We ran r²SCAN on rhombohedral Fe9ScTa2 (space group R-3m) and found that its d_NN(Fe–Fe) is 2.39 Å, its minimum tantalum–iron bond distance d_min is 2.80 Å and its minimum scandium–iron bond distance d_min is 2.81 Å.

We ran r2SCAN+rVV10 on rhombohedral AsO3Y (space group R-3) and found that its Y 4d orbital occupancy per atom is 1.2, its centroid of the occupied Y 4d PDOS (E_VBM = 0) is -2.71 eV, its As 4s orbital occupancy per atom is 1.3, its centroid of the occupied As 4s PDOS (E_VBM = 0) is -6.37 eV, its As 4p orbital occupancy per atom is 1.7 and its centroid of the occupied As 4p PDOS (E_VBM = 0) is -3.30 eV.

When orthorhombic C3H5NO2SZn (space group P212121) is calculated with r2SCAN+rVV10, the elastic shear modulus is 16.2 GPa, the Young's modulus is 39.8 GPa, the ν is 0.23, the mass per unit volume is 2.53 g/cm³, the bulk modulus is 23.9 GPa and the universal anisotropy factor A_U is 0.39.

When Ag2Au3In2 (space group C2/m) is calculated with r²SCAN, the mean imaginary part of the interband dielectric function from 800 to 2500 nm is 51.

We ran r2SCAN+rVV10 on PuBr3 (space group C2/m) and found that its mass per unit volume is 6.80 g/cm³. As measured, PuBr3 (PuBr3 type, Cmcm) has a density of 6.69 g/cm³.

We ran r2SCAN+rVV10 on tetragonal As2Ca2Te (space group I4/mmm) and found that its abs(C_Q) for As is 256 MHz, its highest As NQR frequency is 128 MHz, its main component V_zz of the EFG tensor at Te is 4.24 ×10²¹ V/m² and its EFG asymmetry (Te) is 0.00.

We ran r²SCAN on tetragonal CrIr5Rh2 (space group I4/mmm) and found that its ΔE_f is -0.1 eV/atom.

When Ti6TaIn3 (space group P21/m) is calculated with r²SCAN, the N_3d(E_F) of Ti in states/(eV·Ti atom) is 0.78, the N_5d(E_F) of Ta in states/(eV·Ta atom) is 0.51, the N_5s(E_F) of In in states/(eV·In atom) is 0.008 and the N_5p(E_F) of In in states/(eV·In atom) is 0.14.

We ran r²SCAN on KLaTiO4 (space group P4/nmm) and found that its Ti 3d orbital occupancy per atom is 2.0, its centroid of the occupied Ti 3d PDOS (E_VBM = 0) is -2.81 eV, its O 2p orbital occupancy per atom is 4.9 and its centroid of the occupied O 2p PDOS (E_VBM = 0) is -1.77 eV.

When tetragonal Cu2LaO2Se2Y (space group P4mm) is calculated with HSE06, the computed E_gap is 2.4 eV.

When hexagonal ordered W0.75Mo0.25Se2 (space group P-6m2) is calculated with r2SCAN+rVV10, the n-type DOS effective mass is 2.3 m_e, the CB effective density of states at room temperature is 8.6e+19 cm⁻³, the energy separation between the two lowest conduction bands is 0.14 eV, the hole effective mass is 1.1 m_e, the hole DOS effective mass is 0.92 m_e and the N_v at room temperature is 2.2e+19 cm⁻³.

We ran r²SCAN on orthorhombic Hf3Mn2Si3 (space group Cmcm) and found that its largest magnetic moment from the spin density integrated over an atomic sphere is 2.74 μ_B and its energy by which the best altermagnetic configuration is favored over the best non-altermagnetic one is -36 meV per magnetic atom.

We ran r²SCAN on tetragonal Co2FeGe (space group P4/mmm) and found that its N_3d(E_F) of Co in states/(eV·Co atom) is 0.15, its N_3d(E_F) of Fe in states/(eV·Fe atom) is 0.29, its N_4s(E_F) of Ge in states/(eV·Ge atom) is 0.024 and its N_4p(E_F) of Ge in states/(eV·Ge atom) is 0.21.

When tetragonal Ca5In4Mg4 (space group I4/m) is calculated with r²SCAN, the plasma frequency ω_p is 3.23 eV, the r.m.s. Fermi speed is 4.43 ×10⁵ m/s, the ρ_0 × λ is 22.9 ×10⁻¹⁶ Ω m², the lowest Drude plasma frequency is 2.56 eV, the maximum plasma frequency is 4.26 eV and the resistivity–mean free path product along the best axis is 14.7 ×10⁻¹⁶ Ω m².

When Tl3Mn2USe6 (space group C2/m) is calculated with r2SCAN+rVV10 shifted to the HSE06 gap, the computed absorption threshold measured from the band-gap energy is 0.22 eV, the threshold energy for direct absorption of 10 per micrometer is 1.59 eV, the coefficient of direct absorption for 589 nm light is 25 per μm and the η_max of an ideal 0.5 μm thick solar cell (direct transitions only) is 27.1 %.

When trigonal GaLiPd (space group P-3m1) is calculated with r²SCAN, the V/N is 14 Å³/atom.